Simulation summary

With r2SCAN+SOC, we obtain for the (100) Ta3W2Mo surface in P2/m (8.4 Å thick film) a work function of 3.91 eV.